We ran WC on CuAu-ordered GaAlAs2 (P-4m2) and found that its theoretical smallest direct gap is 1.087 eV.